Simulation summary

According to MVS, K6O2S [P-31m] has an electron band mass of 0.46 m_0. At the DFT (r2SCAN) level, LaSb2O4I [P4/mmm] shows an electron band mass of 0.21 m_0. According to r2SCAN+D3(BJ)-ATM, MgCdZnTeO6 [R3] has an electron band mass of 0.29 m_0. At the DFT (r2SCAN) level, Ba3PbZr2O9 [P-3m1] shows an electron band mass of 0.65 m_0. According to DFT (PBEsol), Cs2SrCdCl6 [Fm-3m] has an electron band mass of 0.39 m_0. At the DFT (r2SCAN) level, MgCd3Zn2Se6 [P3m1] shows an electron band mass of 0.13 m_0. According to DFT (r2SCAN), SnPbSSe [Cm] (remark: doubtful: the gap is so narrow that the bands may be inverted) has an electron band mass of 0.13 m_0. At the DFT-LDA level, MgZn5Se6 [P3m1] shows an electron band mass of 0.11 m_0.